At the WC level, orthorhombic dinickel germanide (remark: doubtful: it includes the strain energy of another functional's geometry) shows an enthalpy of formation of -0.3 eV per atom. As measured, it has a formation enthalpy of -110.1 kJ/mol.
At the r2SCAN level, Cs2TiCl6 in Fm-3m (remark: doubtful: it includes the strain energy of another functional's geometry) shows an enthalpy of formation of -2.2 eV per atom. In experiments on it, the formation enthalpy is -1797 kJ/mol.
At the r2SCAN+rVV10 level, Ti3WSi4 in Pmmm shows an enthalpy of formation of -0.4 eV per atom.
At the MACE-MPA-0 (machine-learned potential) level, an ultrathin sheet of WZrS3Se shows an enthalpy of formation of -1.0 eV per atom.
According to PBE, Sc2In2AlN5 in No. 107 has an enthalpy of formation of -0.8 eV per atom.
According to PBEsol, Ba2BiSbO6 in No. 123 has an enthalpy of formation of -2.0 eV per atom.
According to LDA, CuSe in P63mc has an enthalpy of formation of -0.1 eV per atom. As measured, CuSe (α, P63/mmc) has a formation enthalpy of -39.5 kJ/mol (298.15 K, direct synthesis calorimetry).
According to PBE+D3, In2PAs in No. 29 has an enthalpy of formation of -0.2 eV per atom.
At the PBE level, tetramanganese nitride (Mn4N) in No. 221 (remark: doubtful: it includes the strain energy of another functional's geometry) shows an enthalpy of formation of -0.2 eV per atom. Measurements on it find a formation enthalpy of -130.5 kJ/mol (298 K, nonstoichiometric compound).
According to PET-OMat-S (machine-learned potential), Sn2CGe in P63mc has an enthalpy of formation of 0.6 eV per atom.
At the PBEsol level, Ti3NiSi4 in No. 6 shows an enthalpy of formation of -0.6 eV per atom.
According to PBE, Al2SeS in No. 31 has an enthalpy of formation of -0.7 eV per atom.
According to PET-OMAD-S+D3(BJ) (machine-learned potential), NaTl3Li4S4 in P-43m has an enthalpy of formation of -0.7 eV per atom.
At the PET-MAD-S 1.6 (machine-learned potential) level, In8As5Sb3 in No. 6 shows an enthalpy of formation of -0.3 eV per atom.
At the PBEsol level, Ru6GeSi in No. 166 shows an enthalpy of formation of 0.1 eV per atom.
According to AM05, Au2Si in No. 194 (remark: doubtful: it includes the strain energy of another functional's geometry) has an enthalpy of formation of 0.1 eV per atom.
According to LDA, a sheet of ZrPbPBr (remark: doubtful: it includes the strain energy of another functional's geometry) has an enthalpy of formation of -0.8 eV per atom.
At the PBE level, Sn4SSe2Te in No. 25 (remark: doubtful: it includes the strain energy of another functional's geometry) shows an enthalpy of formation of -0.3 eV per atom.
At the PBEsol+D3 level, MgZn2Se3 in P3m1 shows an enthalpy of formation of -0.8 eV per atom.
At the PBE level, Fe2CS in No. 26 (remark: doubtful: it includes the strain energy of another functional's geometry) shows an enthalpy of formation of 0.1 eV per atom.
According to PBEsol, V2FeSi in No. 225 (remark: not the ground state) has an enthalpy of formation of -0.3 eV per atom.
According to TPSS, Y2GaAlN4 in No. 74 (Imma-ordered, unlike-pair fraction 62%) (remark: doubtful: it includes the strain energy of another functional's geometry) has an enthalpy of formation of -1.0 eV per atom.
At the PW91 level, AlVC2 in No. 160 (remark: doubtful: it includes the strain energy of another functional's geometry) shows an enthalpy of formation of 0.1 eV per atom.
According to PBE+U, FeNi2ReO6 in No. 146 has an enthalpy of formation of -1.6 eV per atom.